Calculated properties

r2SCAN+rVV10 run on initially bare Si0.5Ge0.5(100), with buckled dimers (p(2×2)), after adsorbing 9.8 F per nm², removal of one surface atom as GeF4(g), cell area 1.23 nm² (remark: not checked against measurements; a rebuilt layer, which a real surface needn't reach; an upper bound; one random arrangement of the alloy) finished: E_removal (easiest site found, any ligands from the surface) = 6.18 eV
HSE06//r2SCAN+rVV10 run on Cl/Si(100), coverage 6.8 Cl nm⁻², adsorbed on the clean p(2×2) buckled-dimer reconstruction, removal of one surface atom as SiCl2(g), cell area 1.18 nm² (remark: not checked against measurements; an upper bound) finished: E_removal (easiest site found, any ligands from the surface) = 5.15 eV